DFT results

Formula & Space group & System & Method & Remark & Result \\
\hline
α-quartz silicon(IV) oxide & #154 & Zr–Ga complex (Zr_Si–Ga_Si), total magnetic moment 2 μB for q = +1 and 1 μB for q = 0, metastable configuration at q = +1 & DD-r2SCAN & the same atoms are lower as another defect; such values missed their lab check & lattice relaxation energy in charge state +1, starting from the relaxed structure of charge state 0 1.46 eV; Huang–Rhys S of the final charge state +1 after a vertical transition at the geometry of charge state 0 45; effective mode energy in charge state +1, one-dimensional +1/0 configuration coordinate 27 meV; lattice relaxation energy in charge state 0, starting from the relaxed structure of charge state +1 1.64 eV; Huang–Rhys S of the final charge state 0 after a vertical transition at the geometry of charge state +1 43; effective mode energy in charge state 0, one-dimensional +1/0 configuration coordinate 32 meV \\
rutile GeO2 & P42/mnm & vanadium (V, which isn't a vacancy) on Ge's site, net spin 0 μB at charge +1 and 1 μB at charge 0 & DD-r2SCAN & such values missed their lab check & lattice relaxation energy in charge state +1, starting from the relaxed structure of charge state 0 0.90 eV; Huang–Rhys S of the final charge state +1 after a vertical transition at the geometry of charge state 0 19; effective mode energy in charge state +1, one-dimensional +1/0 configuration coordinate 37 meV; lattice relaxation energy in charge state 0, starting from the relaxed structure of charge state +1 1.17 eV; Huang–Rhys S of the final charge state 0 after a vertical transition at the geometry of charge state +1 24; effective mode energy in charge state 0, one-dimensional +1/0 configuration coordinate 41 meV \\
3C-carborundum & - & native Si interstitial (Siᵢ), total spin moment of 0 μB in the +4 charge state and 1 μB in the +3 charge state & HISS & such values missed their lab check & lattice relaxation energy in charge state +4, starting from the relaxed structure of charge state +3 0.16 eV; Huang–Rhys S of the final charge state +4 after a vertical transition at the geometry of charge state +3 1.7; effective mode energy in charge state +4, one-dimensional +4/+3 configuration coordinate 71 meV; lattice relaxation energy in charge state +3, starting from the relaxed structure of charge state +4 0.14 eV; Huang–Rhys S of the final charge state +3 after a vertical transition at the geometry of charge state +4 1.6; effective mode energy in charge state +3, one-dimensional +4/+3 configuration coordinate 62 meV \\
CuAu-I ordered InGaAs2 & P-4m2 & Ag on Ga's site, net spin 1 μB at charge -1 and 0 μB at charge -2 & DFT (r2SCAN) & one charge would lose its carrier to a band; such values missed their lab check & lattice relaxation energy in charge state -1, starting from the relaxed structure of charge state -2 0.07 eV; Huang–Rhys S of the final charge state -1 after a vertical transition at the geometry of charge state -2 5.6; effective mode energy in charge state -1, one-dimensional -1/-2 configuration coordinate 11 meV; lattice relaxation energy in charge state -2, starting from the relaxed structure of charge state -1 0.08 eV; Huang–Rhys S of the final charge state -2 after a vertical transition at the geometry of charge state -1 5.9; effective mode energy in charge state -2, one-dimensional -1/-2 configuration coordinate 11 meV \\
sinoite (disilicon dinitride oxide) & - & O-on-N antisite (O_N), total spin moment of 0 μB in the +1 charge state and 1 μB in the 0 charge state & HISS & one charge is never the lowest (negative U); from an extrapolated curve; such values missed their lab check & lattice relaxation energy in charge state 0, starting from the relaxed structure of charge state +1 3.28 eV \\
carbon (C) & #227 & substitutional Li (Li_C), total spin moment of 1 μB in the -2 charge state and 0 μB in the -3 charge state & DFT (r2SCAN) & an unsure charge correction; such values missed their lab check & lattice relaxation energy in charge state -2, starting from the relaxed structure of charge state -3 0.13 eV; Huang–Rhys S of the final charge state -2 after a vertical transition at the geometry of charge state -3 2.1; effective mode energy in charge state -2, one-dimensional -2/-3 configuration coordinate 65 meV; lattice relaxation energy in charge state -3, starting from the relaxed structure of charge state -2 0.25 eV; Huang–Rhys S of the final charge state -3 after a vertical transition at the geometry of charge state -2 3.0; effective mode energy in charge state -3, one-dimensional -2/-3 configuration coordinate 84 meV \\
periclase (magnesium monoxide) & - & substitutional C impurity at the O site (C_O), total spin moment of 0 μB in the +6 charge state and 1 μB in the +5 charge state & DD-r2SCAN & it has rearranged away from the named sites; one charge is never the lowest (negative U); an unsure charge correction; such values missed their lab check & lattice relaxation energy in charge state +6, starting from the relaxed structure of charge state +5 2.54 eV; Huang–Rhys S of the final charge state +6 after a vertical transition at the geometry of charge state +5 36; effective mode energy in charge state +6, one-dimensional +6/+5 configuration coordinate 68 meV; lattice relaxation energy in charge state +5, starting from the relaxed structure of charge state +6 2.32 eV; Huang–Rhys S of the final charge state +5 after a vertical transition at the geometry of charge state +6 30; effective mode energy in charge state +5, one-dimensional +6/+5 configuration coordinate 75 meV \\
α-aluminium oxide & - & H–Zn complex (Hᵢ–Zn_Al), total spin moment of 1 μB in the -1 charge state and 0 μB in the -2 charge state & HISS & one charge is never the lowest (negative U); the pair isn't bound at some charges; such values missed their lab check & lattice relaxation energy in charge state -1, starting from the relaxed structure of charge state -2 2.21 eV; Huang–Rhys S of the final charge state -1 after a vertical transition at the geometry of charge state -2 44; effective mode energy in charge state -1, one-dimensional -1/-2 configuration coordinate 45 meV; lattice relaxation energy in charge state -2, starting from the relaxed structure of charge state -1 2.30 eV; Huang–Rhys S of the final charge state -2 after a vertical transition at the geometry of charge state -1 41; effective mode energy in charge state -2, one-dimensional -1/-2 configuration coordinate 51 meV \\
hexagonal La2O3 & P-3m1 & Cu on La's site, net spin 0 μB at charge 0 and 1 μB at charge -1 & hybrid DFT (HSE06) & it has rearranged away from the named sites; such values missed their lab check & lattice relaxation energy in charge state 0, starting from the relaxed structure of charge state -1 1.22 eV; Huang–Rhys S of the final charge state 0 after a vertical transition at the geometry of charge state -1 28; effective mode energy in charge state 0, one-dimensional 0/-1 configuration coordinate 39 meV; lattice relaxation energy in charge state -1, starting from the relaxed structure of charge state 0 1.28 eV; Huang–Rhys S of the final charge state -1 after a vertical transition at the geometry of charge state 0 34; effective mode energy in charge state -1, one-dimensional 0/-1 configuration coordinate 33 meV \\
indium gallium zinc oxide (InGaZnO₄) & #10 & vacancy–N complex (V_Zn–N_O), ordered cation arrangement, O site bonded to 2 Ga and 2 Zn at 1.99 Å on average, net magnetization 2 μB (q = +1), 1 μB (q = 0) & hybrid DFT (HSE06) & one charge is never the lowest (negative U); such values missed their lab check & lattice relaxation energy in charge state +1, starting from the relaxed structure of charge state 0 1.36 eV; Huang–Rhys S of the final charge state +1 after a vertical transition at the geometry of charge state 0 37; effective mode energy in charge state +1, one-dimensional +1/0 configuration coordinate 33 meV; effective mode energy in charge state 0, one-dimensional +1/0 configuration coordinate 35 meV; emission FWHM at 0 K for hole capture in charge state 0 0.53 eV \\
beta-gallia & - & vacancy–Ca complex (V_Ga–Ca_Ga), 4-fold O-coordinated Ga site (mean distance 1.84 Å) and 6-fold O-coordinated Ga site (mean distance 2.00 Å), total magnetic moment 2 μB for q = 0 and 1 μB for q = -1 & HISS & the same atoms are lower as another defect; such values missed their lab check & lattice relaxation energy in charge state 0, starting from the relaxed structure of charge state -1 1.36 eV; Huang–Rhys S of the final charge state 0 after a vertical transition at the geometry of charge state -1 35; effective mode energy in charge state 0, one-dimensional 0/-1 configuration coordinate 34 meV; lattice relaxation energy in charge state -1, starting from the relaxed structure of charge state 0 1.46 eV; Huang–Rhys S of the final charge state -1 after a vertical transition at the geometry of charge state 0 35; effective mode energy in charge state -1, one-dimensional 0/-1 configuration coordinate 37 meV \\
diamond cubic elemental silicon & - & Si–Sb complex (Siᵢ–Sb_Si), total magnetic moment 0 μB for q = +3 and 1 μB for q = +2, metastable configuration at q = +2 & hybrid DFT (HSE06) & the pair isn't bound at some charges; such values missed their lab check & lattice relaxation energy in charge state +3, starting from the relaxed structure of charge state +2 0.32 eV; Huang–Rhys S of the final charge state +3 after a vertical transition at the geometry of charge state +2 17; effective mode energy in charge state +3, one-dimensional +3/+2 configuration coordinate 20 meV; lattice relaxation energy in charge state +2, starting from the relaxed structure of charge state +3 0.20 eV; Huang–Rhys S of the final charge state +2 after a vertical transition at the geometry of charge state +3 10; effective mode energy in charge state +2, one-dimensional +3/+2 configuration coordinate 20 meV \\
fluorite calcium difluoride & - & substitutional Y impurity at the Ca site (Y_Ca), total magnetic moment 1 μB for q = 0 and 0 μB for q = -1, metastable configuration at q = -1 & hybrid DFT (HSE06) & one charge is never the lowest (negative U); one charge would lose its carrier to a band; such values missed their lab check & lattice relaxation energy in charge state 0, starting from the relaxed structure of charge state -1 1.48 eV; Huang–Rhys S of the final charge state 0 after a vertical transition at the geometry of charge state -1 36; effective mode energy in charge state 0, one-dimensional 0/-1 configuration coordinate 34 meV; effective mode energy in charge state -1, one-dimensional 0/-1 configuration coordinate 35 meV; emission FWHM at 0 K for hole capture in charge state -1 0.63 eV \\
m-zirconium oxide & - & substitutional Pt impurity at the Zr site (Pt_Zr), total spin moment of 0 μB in the -2 charge state and 1 μB in the -3 charge state & HISS & one charge is never the lowest (negative U); from an extrapolated curve; such values missed their lab check & lattice relaxation energy in charge state -3, starting from the relaxed structure of charge state -2 1.42 eV; Huang–Rhys S of the final charge state -3 after a vertical transition at the geometry of charge state -2 32 \\
zinc blende boron nitride & - & substitutional Mn impurity at the B site (Mn_B), total spin moment of 4 μB in the 0 charge state and 5 μB in the -1 charge state & DFT (r2SCAN) & such values missed their lab check & lattice relaxation energy in charge state 0, starting from the relaxed structure of charge state -1 0.50 eV; Huang–Rhys S of the final charge state 0 after a vertical transition at the geometry of charge state -1 4.9; effective mode energy in charge state 0, one-dimensional 0/-1 configuration coordinate 89 meV; lattice relaxation energy in charge state -1, starting from the relaxed structure of charge state 0 0.54 eV; Huang–Rhys S of the final charge state -1 after a vertical transition at the geometry of charge state 0 5.0; effective mode energy in charge state -1, one-dimensional 0/-1 configuration coordinate 94 meV \\
bixbyite indium sesquioxide & - & vacancy–Ga complex (V_In–Ga_In), 6-fold O-coordinated In site (mean distance 2.19 Å) and 6-fold O-coordinated In site (mean distance 2.19 Å), total magnetic moment 1 μB for q = 0 and 0 μB for q = -1 & hybrid DFT (HSE06) & a lower electronic state was found; such values missed their lab check & lattice relaxation energy in charge state 0, starting from the relaxed structure of charge state -1 1.40 eV; Huang–Rhys S of the final charge state 0 after a vertical transition at the geometry of charge state -1 41; effective mode energy in charge state 0, one-dimensional 0/-1 configuration coordinate 31 meV; lattice relaxation energy in charge state -1, starting from the relaxed structure of charge state 0 1.44 eV; Huang–Rhys S of the final charge state -1 after a vertical transition at the geometry of charge state 0 43; effective mode energy in charge state -1, one-dimensional 0/-1 configuration coordinate 31 meV \\